Calculated properties

[rev-vdW-DF2] the reaction Mo(OH)Cl* → MoCl* + OH* on Mo/N-terminated β-Mo2N(001) (remark: this method missed its lab check): activation barrier from the adsorbed reactant = 1.12 eV
[scalar-relativistic MP2] isolated neutral F–Ni atom pair, lowest-energy state found, zero impact parameter, as a function of c.m. collision energy (remark: not checked against measurements): distance of closest approach (at 1 eV) = 1.288 Å, distance of closest approach (at 3 eV) = 1.246 Å, distance of closest approach (at 10 eV) = 1.146 Å, distance of closest approach (at 30 eV) = 0.989 Å, distance of closest approach (at 100 eV) = 0.770 Å, distance of closest approach (at 300 eV) = 0.572 Å
[RPBE at r2SCAN's lattice] beta-Ga2O3 (C2/m), C on O's site, charge -2, at a 4-fold site of O, Cs symmetry, local vibrational mode: the only one, mainly a stretch of Ga-C (remark: its lab check passed, but had no case like this): harmonic wavenumber = 925 cm-1
[DD-PBE0 on HSE06 geometries] monoclinic HfO2 (P21/c), C on O's site next to Si on Hf's site, charge +3, spin 1/2, on the O site with 3 Hf at a mean 2.08 Å, about C1 symmetry, nucleus: Si with 4 O at 1.71 to 1.83 Å and 1 C at 1.84 Å, part of the defect, 1.84 Å from the atom with the most spin (remark: the isotropic part lacks core polarization): isotropic ²⁹Si hyperfine coupling a = -58.8 MHz, axial ²⁹Si hyperfine coupling b (A∥ = a + 2b) = -5.85 MHz
[transition-state theory on rev-vdW-DF2//r2SCAN+rVV10] Si(100)-(2×1), with one F on each dimer atom, etch step (*Si)2(*SiF)SiF + HCl(g) → (*Si)2SiClF + *SiHF (HCl breaking the Si-Si dimer bond), 1.18 nm² cell (remark: r2SCAN+rVV10 missed its lab check on barriers): log10 of the rate of crossing the barrier in s⁻¹ (from the gas at 1 Torr, per free site, 25 °C) = -14.9, log10 of the rate of crossing the barrier in s⁻¹ (from the gas at 1 Torr, per free site, 250 °C) = -7.3, log10 of the rate of crossing the barrier in s⁻¹ (from the gas at 1 Torr, per free site, 600 °C) = -3.2, log10 of the rate constant of crossing the barrier in s⁻¹ (from the adsorbed state, 25 °C) = -8.4, log10 of the rate constant of crossing the barrier in s⁻¹ (from the adsorbed state, 250 °C) = 0.1
[rev-vdW-DF2] bond scission of adsorbed Nb(CH3)3 that gives Nb(CH3)2* and CH3* on the Si-terminated (10-12) surface of NbSi2 (remark: this method puts whole depositions too far uphill; the surface itself rearranges; a bond is so stretched that an adsorbate may be little more than its pieces): reaction energy (each species adsorbed separately) = -0.83 eV
[PBEsol] amorphous SiO2 surface with 2.1 trimethylsiloxy and 2.1 OH groups per nm², band of the antisymmetric deformation of CH3 bonded to Si (18 modes per cell), cell area 1.5 nm² (remark: not checked against measurements; one small patch, and a learned potential made the glass; rough, from few k-points): infrared intensity (per cell, summed over both in-plane directions) = 69 km/mol
[B2GP-PLYP-D3(BJ)//ωB97X-D3(BJ)] dissociative ionization of gaseous SiCl2(NiPr2) to SiCl2⁺ + NiPr2 + 2e⁻ by electron impact (remark: not checked against measurements): thermochemical threshold energy at 0 K = 11.77 eV
[r2SCAN on r2SCAN+rVV10 geometries] hydroxylated hexagonal La2O3(0001) with a surface OH concentration of 10.0 × 10¹⁴ cm⁻², surface O atom (bonded to H and 3 La; 0.3 Å below the surface's top heavy atom; one of 10 alike) (remark: one of several forms of this termination; the surface is metastable, as it has a lower form): Bader charge of O (ground state) = -1.38 e, range of the initial-state O 1s shifts over the like atoms (highest less lowest) = 0.62 eV
[ωB97M-V//ωB97X-D3(BJ)] process CF3OCH3(g) + e⁻ → CH3OCF2(g) + F⁺(g) + 2e⁻, parent molecule: methyl trifluoromethyl ether: thermochemical threshold energy at 0 K = 22.94 eV
[LC-ωPBE-D3(BJ)/SMD//B3LYP-D4] Si–C cleavage reaction of Si(OH)3-CH2SiH3 (a cluster modeling SiC or SiCO) with HF in water, 1 further explicit water, etchant at 1 mol/L, an alternative to the lowest path found, direct path with no adduct (remark: this method missed its lab check): Gibbs energy barrier at 25 °C (largest rise from the reactants or any minimum reached first) = 181.4 kJ/mol
[HSE06 on r2SCAN geometries] amorphous-phase InGaZnO4, Ga atom (bonded to 4 O; 3.64 Å from the defect) at an O vacancy (charge 0; the missing O was bonded to 1 In and 3 Ga; nearest metals Ga at 1.8 Å, Ga at 2.3 Å, Ga at 2.3 Å, In at 2.4 Å and Ga at 3.6 Å) (remark: such values missed their lab check; a learned potential made the glass; it may ionize in a larger cell): quadrupole coupling C_Q of ⁷¹Ga = 20.7 MHz